DFT results

HoCo₃B₂ in P6/mmm by LDA → max. atomic spin moment m$_{s}$ 3.708 μ_B; vs observed: HoCo3B2 (phase not stated): ordered moment = 5.08 μB (for Ho, 4.5 K, neutron diffraction)
TiNb$_{6}$In in Amm2 by PBEsol → volume per atom 17.7 A^3/atom